First-principles data

N2H4 adsorbed on TiN(111), with a full layer of O in the places of the next N, coverage 1.08 per nm², intact | r2SCAN+rVV10 (remark: an idealized termination) | shortest N(adsorbate)-Ti(surface) bond length 2.19 Å | largest adsorption-induced change in N-N bond length 0.009 Å | largest N-H bond length change upon adsorption 0.007 Å
NH₃ on fluorinated rutile TiO₂(110) (5.2 terminal F and 5.2 bridging F per nm²), not dissociated, surface concentration 0.87E14 cm-2 | r2SCAN+rVV10 (remark: the surface is metastable, as it has a lower form) | shortest N(adsorbate)-Ti(surface) bond length 2.23 Å | N-H(ads)···F hydrogen bond length (shortest, H···F) 2.02 Å | largest N-H bond length change upon adsorption 0.004 Å